DFT results

compound, symmetry, method, remark, result
Pb6SeSTe4, C2/m, r²SCAN, doubtful, m_h* (harmonic average over directions) 0.134 mₑ
Ag3C3N3Te2S, Cm, GGA-PBEsol, doubtful: it relaxed to a cell whose proportions differ from the given one's by over 8%, m_h* (harmonic average over directions) 0.464 mₑ; Hill shear modulus 7.42 GPa; E_VRH 20.47 GPa; highest zone-center phonon frequency of the computed cell 2158 cm^-1; enthalpy of mixing ΔH_mix from the R3m end members AgCNS and AgCNTe 3.639 meV/atom; Poisson's ratio (Voigt–Reuss–Hill average) 0.380
orthorhombic CdPb3Te4, Pmm2, SCAN, doubtful: the gap is so narrow that the bands may be inverted, m_h* (harmonic average over directions) 0.107 mₑ
H2HgF4, C2/m, EV93, doubtful, m_h* (harmonic average over directions) 3.808 mₑ
monoclinic BaSr2Pb3S6, C2/m, r²SCAN, -, m_h* (harmonic average over directions) 0.409 mₑ
tetragonal Cs3AuBr2, I4/mmm, r²SCAN, -, m_h* (harmonic average over directions) 0.982 mₑ
Al2AsSb, P-4m2, WC, -, m_h* (harmonic average over directions) 0.190 mₑ
rhombohedral Pb3Bi2S6, R-3m, r2SCAN+rVV10+SOC, doubtful, m_h* (harmonic average over directions) 0.315 mₑ
trigonal ordered Cs0.5Rb0.5ZnP, P-3m1, r²SCAN, -, m_h* (harmonic average over directions) 0.219 mₑ
tetragonal SbTaO4, I4_1/a, HLE16, -, m_h* (harmonic average over directions) 1.239 mₑ
monoclinic SrSc2Te4, P2/m, r²SCAN, -, m_h* (harmonic average over directions) 0.285 mₑ
rhombohedral RbGdIn2I6, R3, HSE, -, m_h* (harmonic average over directions) 0.826 mₑ; Hill shear modulus 2.29 GPa; E_VRH 6.35 GPa; elastic constant C11 13.52 GPa; elastic constant C12 10.53 GPa; elastic constant C13 7.36 GPa
InGaBi2S2, Cm, r2SCAN+D4, -, m_h* (harmonic average over directions) 0.221 mₑ
cubic CsNa2Sb, Fm-3m, GGA-PBEsol, -, m_h* (harmonic average over directions) 0.201 mₑ; Hill shear modulus 9.78 GPa; E_VRH 25.10 GPa; elastic constant C11 38.87 GPa; elastic constant C12 9.45 GPa
rhombohedral Zn2CdTeO6, R3, GGA-PBEsol, doubtful, m_h* (harmonic average over directions) 1.865 mₑ
ScPdP, F-43m, mBEEF, -, m_h* (harmonic average over directions) 0.216 mₑ
monoclinic Pb3HgSn2S6, C2/m, GGA-PBEsol, doubtful: the gap is so narrow that the bands may be inverted, m_h* (harmonic average over directions) 0.130 mₑ
orthorhombic Al3P2As, Imm2, MS0, -, m_h* (harmonic average over directions) 0.380 mₑ
In2Ga2AlN5, R3m, HLE16, -, m_h* (harmonic average over directions) 0.547 mₑ
HfS2BrCl, P1, DFT-LDA, -, m_h* (harmonic average over directions) 2.012 mₑ
rhombohedral ordered Ga0.8Al0.2P0.2As0.8, R3m, TM, -, m_h* (harmonic average over directions) 0.165 mₑ
monoclinic BeZnCdTe3, Cc, AK13, -, m_h* (harmonic average over directions) 0.338 mₑ
wolframite-type GaTaO4, P2/c, MN15-L, doubtful, m_h* (harmonic average over directions) 1.277 mₑ
orthorhombic LaInTe2, Amm2, r²SCAN, -, m_h* (harmonic average over directions) 0.384 mₑ